bare Mo(110) surface, surface Mo atom (bonded to 10 Mo, and to Al of the adsorbate; level with the adsorbate-free surface's top heavy atom; one of 3 alike) beside the adsorbed product of the step AlMe* → Al* + Me* (earlier: AlMe3 monomer dissociates at its bond to Me, then the fragment gives Me to the face), θ = 0.89 nm⁻²
functional: RPBE ΔSCF on r²SCAN+rVV10 geometries
remark: its lab check passed, but had no case like this; the product may have lower forms
core-level Mo 3d5/2 binding energy (from the Fermi level, calibrated to one measured line): 227.56 eV
core-level Mo 3d5/2 binding-energy shift (relative to the substrate's own line): -0.34 eV